Simulation summary

When orthorhombic ordered Sn$_{0.375}$Si$_{0.625}$ (Amm2, No. 38) is calculated with PBEsol, the unit-cell edge length a is 4.071 angstrom, the unit-cell edge length b is 8.291 angstrom, the length of lattice vector c is 11.80 angstrom, the crystallographic density D$_{x}$ is 4.140 g/cm³ and the mean distance to the closest neighbouring atom is 2.466 angstrom.
We ran LDA on cubic ordered Sn$_{0.25}$Si$_{0.75}$C (P-43m, No. 215) and found that its unit-cell edge length a is 4.492 angstrom, its crystallographic density D$_{x}$ is 4.599 g/cm³, its mean distance to the closest neighbouring atom is 1.925 angstrom, its minimum distance from Si to its nearest neighbors is 1.902 angstrom and its distance from Si to its farthest first-shell neighbor is 1.902 angstrom.
When monoclinic CdBe$_{3}$O$_{4}$ (Pm, No. 6) is calculated with PBEsol, the unit-cell edge length a is 4.562 angstrom, the unit-cell edge length b is 2.819 angstrom, the length of lattice vector c is 5.893 angstrom, the crystallographic density D$_{x}$ is 4.459 g/cm³, the mean distance to the closest neighbouring atom is 1.660 angstrom and the cell angle beta (conventional cell) is 91.06 °.
When monoclinic Bi$_{4}$CrMo (C2, No. 5) (+1% uniaxial strain along [001]) is calculated with PBEsol, the unit-cell edge length a is 12.53 angstrom, the unit-cell edge length b is 6.710 angstrom, the length of lattice vector c is 9.546 angstrom, the crystallographic density D$_{x}$ is 10.73 g/cm³, the mean distance to the closest neighbouring atom is 2.792 angstrom and the minimum distance from Mo to its nearest neighbors is 2.777 angstrom.
We ran PBEsol on trigonal NbTi$_{2}$N$_{3}$ (P-3m1, No. 164) (+1.6% biaxial strain in the (0001) plane) and found that its unit-cell edge length a is 3.056 angstrom, its length of lattice vector c is 7.335 angstrom, its crystallographic density D$_{x}$ is 6.456 g/cm³, its mean distance to the closest neighbouring atom is 2.131 angstrom, its minimum distance from N to its nearest neighbors is 2.115 angstrom and its distance from N to its farthest first-shell neighbor is 2.191 angstrom.
When rhombohedral AlIn$_{2}$ScO$_{6}$ (R3, No. 146) (+2% uniaxial strain along [0001]) is calculated with PBEsol, the unit-cell edge length a is 5.241 angstrom, the length of lattice vector c is 14.24 angstrom, the crystallographic density D$_{x}$ is 5.846 g/cm³, the mean distance to the closest neighbouring atom is 1.989 angstrom, the minimum distance from Sc to its nearest neighbors is 2.040 angstrom and the distance from Sc to its farthest first-shell neighbor is 2.207 angstrom.
When rhombohedral AlInCdO$_{4}$ (R3m, No. 160) (-1% uniaxial strain along [11-20]) is calculated with PBEsol, the unit-cell edge length a is 3.322 angstrom, the length of lattice vector c is 27.07 angstrom, the crystallographic density D$_{x}$ is 6.170 g/cm³, the mean distance to the closest neighbouring atom is 1.996 angstrom, the minimum distance from Al to its nearest neighbors is 1.845 angstrom and the distance from Al to its farthest first-shell neighbor is 1.919 angstrom.
When CdZnCl4 (C2/m) is calculated with PBE+D3(BJ), the unit-cell edge length a is 11.82 angstrom, the unit-cell edge length b is 3.684 angstrom, the length of lattice vector c is 6.445 angstrom, the crystallographic density D$_{x}$ is 3.851 g/cm³, the mean distance to the closest neighbouring atom is 2.507 angstrom and the cell angle beta (conventional cell) is 100.9 °.